Simulation summary

Sc2GeSe (space group No. 141); r2SCAN meta-GGA; shear modulus: 55 GPa; Young's modulus: 134 GPa
potassium nickel fluoride (K2Ni3F8) (space group No. 12); r2SCAN+U (remark: the magnetic order is undecided); net spin moment: 0.5 μB/atom
FeCo6Ga5 (space group Cmmm); r2SCAN meta-GGA; largest atom-resolved magnetic moment: 3.06 Bohr magnetons; net magnetization: 0.00 T; absolute value of the spin polarization at EF: 0.00 %; energy of the lowest non-ferromagnetic order relative to the ferromagnetic state: -15 meV per magnetic atom
ZrGe2O6 (space group P-31m); G0W0 with spin-orbit coupling; theoretical band gap: 5.9 eV
intermetallic YCo3Ni2 (space group No. 191), (11-21) slab; r2SCAN meta-GGA; surface energy σ: 2.0 J/m^2
SrMg2N2 (space group P-3m1); diffusion Monte Carlo on cohesion (with LDA's fixed nodes, against r2SCAN); DMC correction to the cohesive energy: -0.12 eV/atom
Cd4TeSeS2 (space group I-4); HSE06 hybrid DFT; theoretical band gap: 1.7 eV
chromium sulfide (Cr5S8) (space group No. 12); r2SCAN meta-GGA; bulk modulus B0: 70 GPa